First-principles data

Q: What does AM05 give for a (100)-oriented slab of SrMg2PtGa (approximately 9 Å thick, with In on the outermost Ga sites)?
A: The density of states within about 0.2 eV of the Fermi energy is 0.535 states/eV per atom.

Q: What does DFT (PBEsol) give for the (110) surface of Fe4CoPt2Ni in P4mm (3.8 Å film)?
A: The surface formation energy is 2.50 J/m2.

Task: estimate the DFT-LDA result for HfSi3Ge3C7 in No. 8.
Answer: theoretical energy band gap 1.49 eV

Task: estimate the HSE06 hybrid DFT result for the (11-20) facet of Cu3Al4 in No. 160 (thickness t = 5.5 Å) (remark: doubtful: the cells may differ in a second way, such as a distortion that only some of them made, so their differences needn't come from the stated change).
Answer: density of states within about 0.2 eV of the Fermi energy 0.340 states/eV per atom

Task: estimate the MS1 result for a neutral Na interstitial in K2NaInAs2 in C2/c (24-atom cell).
Answer: theoretical largest gap near EF 0.920 eV and theoretical energy gap between occupied and unoccupied states 0.000 eV

Q: What does vdW-DF-cx give for Br substituting for Se (Br_{Se}) in Cs2Pt3Se4 in No. 69 (on 1 of 16 sublattice sites)?
A: The theoretical largest gap near EF is 0.670 eV and the theoretical energy gap between occupied and unoccupied states is 0.115 eV.

Q: What does HISS+SOC give for a sheet of Ga3TeSeS?
A: The theoretical largest gap near EF is 2.537 eV and the theoretical energy gap between occupied and unoccupied states is 2.537 eV.

Task: estimate the PET-OMAD-S (machine-learned potential) result for W2RuSe4 in No. 2.
Answer: cell volume per atom 21.0 Å³ per atom

Task: estimate the rVV10 result for an isolated sheet of Na2ZrCl6 in No. 148 (4-layer stack).
Answer: ionization potential (IP) 8.05 eV

Q: What does HSE06 hybrid DFT give for the (110) surface of RbAuC2 in P4/mmm (12.6 Å film)?
A: The surface formation energy is 0.13 J/m2.

Task: estimate the N12 result for the (10-10) facet of MgAu2AgAl2 in No. 164 (thickness t = 15.5 Å) (remark: doubtful: it includes the strain energy of another functional's geometry).
Answer: surface formation energy 1.34 J/m2

Experiment gives NaFeO2 (β, Pna21) an ordered moment of 4.2 μB (for Fe, 290 K).
Task: estimate the r2SCAN meta-GGA result for NaFeO2 in Pc.
Answer: maximum site-projected spin moment 3.672 μ_B

Task: estimate the DFT-LDA result for the (100) surface of Hf4AlP in I422 (6.5 Å film) (remark: doubtful: it includes the strain energy of another functional's geometry).
Answer: surface formation energy 2.69 J/m2

Task: estimate the HSEsol result for the (110) facet of Hf2Nb2Zn in No. 139 (thickness t = 9.4 Å) (remark: doubtful: it includes the strain energy of another functional's geometry).
Answer: surface formation energy 2.15 J/m2

Task: estimate the r2SCAN meta-GGA result for TiVO4 in I41md.
Answer: cell volume per atom 10.1 Å³ per atom

Q: What does N12-SX give for the (010) facet of InAlTe3 in No. 9 (thickness t = 12.9 Å)?
A: The ionization potential (IP) is 5.27 eV.

Task: estimate the DFT (PBEsol) result for the (010) surface of LiCNS in Pnma (9.1 Å film).
Answer: surface formation energy 0.14 J/m2

Q: What does MACE-MPA-0 (machine-learned potential) give for Y3MnAl3SiGe in No. 174?
A: The GH is 56.08 GPa, the polycrystalline Young's modulus (Hill) is 135.8 GPa, the largest normal-mode wavenumber at the simulation cell's Brillouin-zone center is 276.9 cm^-1, the mixing energy relative to Y3MnAl3Si2 and Y3MnAl3Ge2 in the P-62m structure is 1.943 meV per atom, the polycrystalline Poisson's ratio ν (Hill average) is 0.211 and the polycrystalline longitudinal elastic wave velocity vl is 5.680 km/s.

Q: What does HSE06 hybrid DFT give for the (11-20) facet of ordered K0.8Na0.2At in No. 166 (thickness t = 7.5 Å)?
A: The theoretical lowest direct bandgap is 3.431 eV.

Task: estimate the r2SCAN meta-GGA result for Ge substituting for Pt (Ge_{Pt}) (site 1 of 2) in D0c Pt3Al (Ge doping level: 16.7%).
Answer: cell parameter a 5.557 Å, unit-cell parameter c 7.830 Å, average bond length at the dopant site (12 nearest neighbors) 2.776 Å and relative change in volume per atom 2.429 %

Task: estimate the HSE06 hybrid DFT result for the (100) facet of BaSr2RhO5 in No. 71 (thickness t = 7.6 Å) (remark: doubtful: it includes the strain energy of another functional's geometry).
Answer: surface formation energy 0.86 J/m2

Q: What does PET-OMat-S (machine-learned potential) give for Sc3Pt2In in No. 123?
A: The GH is 40.42 GPa, the polycrystalline Young's modulus (Hill) is 106.8 GPa, the c11 is 155.8 GPa, the c12 is 74.71 GPa, the c13 is 81.35 GPa and the c33 is 117.5 GPa.

Q: What does EV93 give for the (100) facet of In4AlAs2Sb3 in No. 44 (thickness t = 6.6 Å)?
A: The electron affinity is 4.05 eV.

Task: estimate the DFT (PBEsol) result for BaH2TeO2F4 in No. 31 (remark: doubtful).
Answer: electron effective mass 1.87 m_0

Q: What does r2SCAN+SOC give for the (110) surface of Hf2Zn2Ga in Cmmm (12.0 Å film)?
A: The surface formation energy is 2.16 J/m2.

Task: estimate the optPBE-vdW result for the (001) surface of Ca8PN4 in F-43m (10.5 Å film).
Answer: work function φ 2.44 eV

Q: What does DFT-LDA give for PbAtI in No. 8?
A: The cell volume per atom is 40.4 Å³ per atom.

Task: estimate the DFT (PBEsol) result for the (110) facet of VS in No. 62 (thickness t = 6.9 Å).
Answer: surface formation energy 1.49 J/m2

Task: estimate the DFT (PBEsol) result for Zr substituting for Ta (Zr_{Ta}) in K3Ta2BiO9 in No. 164 (on 1 of 4 sublattice sites) (remark: doubtful).
Answer: total spin magnetic moment of the cell 0.231 μ_B and maximum site-projected spin moment 0.033 μ_B

Q: What does MVS give for the (10-10) facet of Ba2Mg6Sn3 in No. 189 (thickness t = 15.1 Å)?
A: The density of states within about 0.2 eV of the Fermi energy is 0.277 states/eV per atom.

Q: What does SCAN+rVV10 give for the (100) facet of ordered PbSe0.5Te0.5 in No. 141 (thickness t = 15.7 Å)?
A: The electron affinity is 3.90 eV.

Q: What does HSE06 hybrid DFT give for the (100) surface of Y4Al2O in I4/mmm (11.4 Å film)?
A: The density of states within about 0.2 eV of the Fermi energy is 0.602 states/eV per atom.